DFT results

r2SCAN run on Ga₃AlBP₅ (space group #160) finished: volume = 18.6 Å³/atom
SevenNet-l3i5+D3(BJ) (machine-learned potential) run on Li₂TlPO₄ (space group #121) finished: volume = 12.7 Å³/atom
HSE06+D3(BJ) run on Mo₃HfS₇Te (space group #156) finished: volume = 18.3 Å³/atom
MACE-MPA-0 (machine-learned potential) run on Ba₂CaSrNb₂O₉ (space group #164) finished: volume = 16.0 Å³/atom
r2SCAN run on Ba₂Mg₂O₂SeTe (space group #156) finished: lowest optical phonon at the zone centre (negative if imaginary) = 47.89 cm⁻¹, mean electronic relative permittivity = 4.246, long-wavelength refractive index (mean over directions) = 2.061, birefringence (extraordinary less ordinary index) = -0.115
PBEsol run on Ti₆N (space group #162) finished: formation energy = -0.60 eV/atom
SevenNet-0 (machine-learned potential) run on Ga2AlN3 (space group I-4m2), -0.75% biaxial strain in the (110) plane finished: energy relative to the unstrained cell = 0.930 meV/atom, mean in-plane stress, positive in tension = -1.750 GPa
PBEsol run on Sc₃Ir₂Ni (space group #65) finished: resistivity at 300 K = 7.1 μΩ cm